Si0.5Ge0.5(100)-(2×1), with one H on each dimer atom, then modified (H replaced by Cl: 6.5 per nm²), recoil ejection of GeCl from the surface, kick along the outward normal to the group GeCl as a whole, which has 3 Ge-Si bonds to the surface and whose Ge lies 2.09 Å below the highest atom, 1.22 nm² cell at 0 K, one trajectory after a recoil of 7.902 eV; r2SCAN molecular dynamics; atomic-sphere magnetic moment of the GeCl group at t = 14.89 fs: 0.00 Bohr magnetons; atomic-sphere magnetic moment of the GeCl group at t = 30.22 fs: 0.00 Bohr magnetons; atomic-sphere magnetic moment of the GeCl group at t = 47.61 fs: 0.00 Bohr magnetons; atomic-sphere magnetic moment of the GeCl group at t = 72.01 fs: 0.00 Bohr magnetons; atomic-sphere magnetic moment of the GeCl group at t = 95.86 fs: 0.03 Bohr magnetons; atomic-sphere magnetic moment of the GeCl group at t = 127.66 fs: 0.00 Bohr magnetons